Computed values

LDA on r2SCAN+rVV10 geometries run on a shorted capacitor of tetragonal (P42/nmc) HfO2 (100) between Ti-ended TiN(111) electrodes, 8 cation planes thick, clamped to the polar phase's lattice, pseudocubic indices, fourfold axis in the plane along the polar phase's long axis, rock-salt TiN strained to fit the film, abrupt single-domain model (remark: not checked against measurements) finished: magnitude of E_⊥ in the film = 0.0 MV/cm
r2SCAN+rVV10 run on short-circuited Mo(110)/Pca2_1-Hf0.5Zr0.5O2(001)/Mo(110) heterostructure, 8 cation planes thick, ordered alloy, bcc Mo strained to fit the film, abrupt single-domain model, polarization counted from cubic fluorite, with 1/2 O removed and 1/2 N added for each outermost cation at its top interface, polarized toward the top interface (remark: not checked against measurements) finished: E_z in the film (+z along the out-of-plane polarization) = -1.6 MV/cm
RPBE on r2SCAN+rVV10 geometries run on short-circuited Ir(110)/Pca2_1-Hf0.5Zr0.5O2(001)/Ir(110) heterostructure, 8-cation-layer film, cation-ordered, fcc Ir electrodes strained to the film's lattice, monodomain, sharp interfaces, polarization referenced to the cubic fluorite phase (remark: not checked against measurements) finished: E_z in the film (+z along the out-of-plane polarization) = 0.6 MV/cm
LDA on r2SCAN+rVV10 geometries run on short-circuited W(110)/Pca2_1-Hf0.5Zr0.5O2(001)/W(110) heterostructure, 8 cation layers thick, ordered alloy under +1% biaxial strain, bcc W strained to match the film, abrupt interfaces, single domain, polarization relative to cubic fluorite (remark: not checked against measurements) finished: E_z in the film (+z along the out-of-plane polarization) = 1.5 MV/cm
PBEsol on r2SCAN+rVV10 geometries run on Pt(111)/w-Ga0.67Sc0.33N(0001)/Pt(111) capacitor in short circuit, 8-cation-layer monodomain film, zigzag-chain ordering of the minority cation, abrupt interfaces, face-centered cubic platinum strained to match (remark: not checked against measurements) finished: E_z in the film (+z along the out-of-plane polarization) = 1.4 MV/cm
LDA on r2SCAN+rVV10 geometries run on polar o-phase (Pca21) Hf0.5Zr0.5O2 (001) layer between two grounded Si-terminated CoSi2 (001) contacts, 8 cation planes thick, ordered alloy, fluorite-type CoSi2 strained to fit the film, abrupt single-domain model, polarization counted from cubic fluorite, with 1 O removed for each outermost cation at its top interface, polarized toward the top interface (remark: not checked against measurements; the electrode is strained by up to 5.1%) finished: E_z in the film (+z along the out-of-plane polarization) = -3.8 MV/cm
LDA on r2SCAN+rVV10 geometries run on a shorted capacitor of wurtzite GaN (0001) between Ag(111) electrodes, 8 cation planes thick, fcc Ag strained to fit the film, abrupt single-domain model (remark: not checked against measurements) finished: E_z in the film (+z along the out-of-plane polarization) = -4.4 MV/cm
LDA on r2SCAN+rVV10 geometries run on short-circuited Au(111)/Pca2_1-HfO2(001)/Au(111) heterostructure, sharp-interface monodomain model, 8 cation planes, fcc Au strained to the film's in-plane cell, cubic fluorite reference for P (remark: not checked against measurements; an electrode reconstructed) finished: E_z in the film (+z along the out-of-plane polarization) = -0.1 MV/cm
TASK on r2SCAN+rVV10 geometries run on MFM capacitor at 0 V (ferroelectric: tetragonal P4mm BaTiO3 (001), both electrodes: Pt (001)), 21 cation planes thick, ending in BaO, fcc Pt strained to fit the film, abrupt single-domain model (remark: not checked against measurements) finished: E_z in the film (+z along the out-of-plane polarization) = 1.3 MV/cm
PBEsol on r2SCAN+rVV10 geometries run on short-circuited Ru(0001)/Pca2_1-Hf0.5Zr0.5O2(111)/Ru(0001) heterostructure, 6 cation planes thick, ordered alloy, hcp Ru strained to fit the film, abrupt single-domain model, polarization counted from cubic fluorite, with La in place of all the outermost cations and 1/2 O removed for each outermost cation at its top interface, polarized away from the top interface (remark: not checked against measurements) finished: E_z in the film (+z along the out-of-plane polarization) = -3.3 MV/cm
LDA on r2SCAN+rVV10 geometries run on VN(001)/w-AlN(0001)/VN(001) heterostructure under short-circuit boundary conditions, 8 cation layers thick, rock-salt VN strained to match the film, abrupt interfaces, single domain (remark: not checked against measurements; the electrode is strained by up to 7.3%; an electrode reconstructed; sensitive to spin) finished: E_z in the film (+z along the out-of-plane polarization) = 0.7 MV/cm
PBEsol on r2SCAN+rVV10 geometries run on capacitor stack at 0 V (film: wurtzite Al0.75Sc0.25N (0001), both electrodes: B-terminated ZrB2 (0001)), thickness 8 cation layers, zigzag-chain ordering of the minority cation, ZrB2 in the AlB2 structure strained to the film's in-plane lattice, single domain, abrupt interfaces (remark: not checked against measurements) finished: E_z in the film (+z along the out-of-plane polarization) = 6.3 MV/cm
PBEsol in Quantum ESPRESSO on r2SCAN+rVV10 geometries run on a shorted capacitor of wurtzite AlN (0001) between C-ended TiC(111) electrodes, 8 cation planes thick, rock-salt TiC strained to fit the film, abrupt single-domain model (remark: not checked against measurements) finished: E_z in the film (+z along the out-of-plane polarization) = 13.9 MV/cm
RPBE on r2SCAN+rVV10 geometries run on (0001)-oriented wurtzite Al0.67Sc0.33N between short-circuited zirconium-terminated ZrN(111) electrodes, 8 cation layers thick, ordered alloy with minority cations in zigzag chains, rock-salt ZrN strained to match the film, abrupt interfaces, single domain (remark: not checked against measurements; a band edge may be pinned at the Fermi level) finished: E_z in the film (+z along the out-of-plane polarization) = -2.4 MV/cm
PBEsol on r2SCAN+rVV10 geometries run on a shorted capacitor of polar (Pca21) Hf0.5Zr0.5O2 (001) between Ti-ended TiN(111) electrodes, 8 cation planes thick, ordered alloy, rock-salt TiN strained to fit the film, abrupt single-domain model, polarization counted from cubic fluorite, with 1/2 F added for each outermost cation at its top interface, polarized away from the top interface (remark: not checked against measurements) finished: E_z in the film (+z along the out-of-plane polarization) = 0.0 MV/cm
RPBE on r2SCAN+rVV10 geometries run on a shorted capacitor of wurtzite Al0.75Sc0.25N (0001) between N-ended ZrN(111) electrodes, 8 cation planes thick, ordered alloy with zigzag chains of the rarer cation, rock-salt ZrN strained to fit the film, single domain (remark: not checked against measurements; an electrode reconstructed; an interface reacted) finished: E_z in the film (+z along the out-of-plane polarization) = -3.0 MV/cm
RPBE on r2SCAN+rVV10 geometries run on RhAl(110)/w-AlN(0001)/RhAl(110) heterostructure under short-circuit boundary conditions, single-domain film of 8 cation layers, abrupt interfaces, CsCl-type RhAl coherently strained to the film (remark: not checked against measurements; the electrode is strained by up to 6.4%; sensitive to the k-mesh) finished: E_z in the film (+z along the out-of-plane polarization) = -0.9 MV/cm
RPBE on r2SCAN+rVV10 geometries run on shorted capacitor of wurtzite Al0.67Sc0.33N (0001) on Pt(111) and under Al(111), 8 cation planes thick, ordered alloy with zigzag chains of the rarer cation, fcc Pt and fcc Al strained to fit the film, abrupt single-domain model, polarized toward the top interface (remark: not checked against measurements) finished: E_z in the film (+z along the out-of-plane polarization) = -3.8 MV/cm
r2SCAN+rVV10 run on (0001)-oriented wurtzite GaN between short-circuited niobium-terminated NbN(111) electrodes, 8 cation layers thick, rock-salt NbN strained to match the film, single domain (remark: not checked against measurements; an interface reacted; a band edge is near the Fermi level in r2SCAN+rVV10, so carriers may spill into the film) finished: E_z in the film (+z along the out-of-plane polarization) = -2.6 MV/cm
RPBE on r2SCAN+rVV10 geometries run on short-circuited Ru/wz-Al0.86Sc0.14N/Ru heterostructure with all layers (0001)-oriented, ordered-alloy slab of 8 cation planes, minority cations forming zigzag chains, hcp Ru strained to be commensurate with the slab, abrupt single-domain approximation (remark: not checked against measurements) finished: E_z in the film (+z along the out-of-plane polarization) = 1.8 MV/cm
RPBE on r2SCAN+rVV10 geometries run on MFM capacitor at 0 V (ferroelectric: tetragonal P4mm PbTiO3 (001), both electrodes: Pt (001)), 21 cation planes thick, ending in TiO2, fcc Pt strained to fit the film, abrupt single-domain model (remark: not checked against measurements; a band edge may be pinned at the Fermi level) finished: E_z in the film (+z along the out-of-plane polarization) = -1.1 MV/cm
r2SCAN+rVV10 run on polar o-phase (Pca21) Hf0.5Zr0.5O2 (001) layer between two grounded Si-terminated MoSi2 (001) contacts, 8 cation planes thick, ordered alloy, tetragonal MoSi2 strained to fit the film, abrupt single-domain model, polarization counted from cubic fluorite (remark: not checked against measurements) finished: E_z in the film (+z along the out-of-plane polarization) = 3.9 MV/cm
r2SCAN+rVV10 run on (0001)-oriented wurtzite Zn0.67Mg0.33O between short-circuited titanium-terminated TiN(111) electrodes, single-domain film of 8 cation layers, zigzag-chain ordering of the minority cation, NaCl-type TiN coherently strained to the film (remark: not checked against measurements; the electrode is strained by up to 6.1%; an interface reacted; carriers spilled into the film in r2SCAN+rVV10, so barriers and fields reflect a pinned band edge, not the interface) finished: E_z in the film (+z along the out-of-plane polarization) = 9.0 MV/cm
TASK on r2SCAN+rVV10 geometries run on Ta(111)/w-Al0.67Sc0.33N(0001)/Ta(111) capacitor in short circuit, 8 cation planes thick, ordered alloy with zigzag chains of the rarer cation, bcc Ta strained to fit the film, single domain (remark: not checked against measurements; the electrode is strained by up to 5.3%; an electrode reconstructed; an interface reacted) finished: E_z in the film (+z along the out-of-plane polarization) = -2.9 MV/cm